{"formula": "IrSn2", "sg": "Fm-3m", "case": "(111) surface, 7.3 Å film", "xc": "PBEsol", "work function [eV]": 4.44}